{"formula": "tetragonal ordered Cs0.5Rb0.5BaAs0.5Sb0.5", "sg": "#99", "xc": "HSE06 hybrid DFT", "energy of mixing from Cs2Ba2AsSb and Rb2Ba2AsSb in the P4mm structure [meV/atom]": 0.231}